Calculated properties

compound  method  remark  computed bandgap of the bottom layer [eV]  computed bandgap of the top layer [eV]
monolayer ZrS₂ stacked on monolayer PtTeSe  HSE06 with r²SCAN's spin-orbit shift  -  1.13  1.98
ZrS2 on HfSe2  HSE06 with r²SCAN's spin-orbit shift  -  1.13  1.98
monolayer PtSeS stacked on monolayer HfSeS  HSE06 with r²SCAN's spin-orbit shift  -  1.41  2.11
monolayer SnS₂ stacked on monolayer GeS  HSE06 with r²SCAN's spin-orbit shift  -  2.38  2.46
monolayer TeO₂ stacked on monolayer GaS  HSE06 with r²SCAN's spin-orbit shift  -  3.30  3.67
monolayer MoTe₂ stacked on monolayer MoSe₂  HSE06 with r²SCAN's spin-orbit shift  -  1.79  1.37
monolayer PtSe₂ stacked on monolayer MoSTe  HSE06 with r²SCAN's spin-orbit shift  -  1.49  1.74
monolayer HfSeS stacked on monolayer HfSe₂  HSE06 with r²SCAN's spin-orbit shift  -  1.13  1.41
monolayer MoSe₂ stacked on monolayer WTeSe  HSE06 with r²SCAN's spin-orbit shift  -  1.49  1.79
monolayer BiOBr stacked on monolayer CdI₂  HSE06 with r²SCAN's spin-orbit shift  -  3.12  3.08
ZrS2 on WSTe  HSE06 with r²SCAN's spin-orbit shift  unreliable, as it has next to no gap  1.65  1.98
monolayer InSe stacked on monolayer CdPSe₃  HSE06 with r²SCAN's spin-orbit shift  -  2.37  2.39
monolayer BiBrTe stacked on monolayer HfNBr  HSE06 with r²SCAN's spin-orbit shift  -  2.97  1.41
monolayer HfS₂ stacked on monolayer MoSe₂  HSE06 with r²SCAN's spin-orbit shift  -  1.79  2.01